Calculated properties

[r2SCAN+rVV10] BaCu2O4 (Pnma): cell volume per atom = 15.3 Å3/atom
[r²SCAN] Ba7YF17 (F-43m), (111) surface, terminated at a different atomic plane: surface energy γ = 0.39 J m-2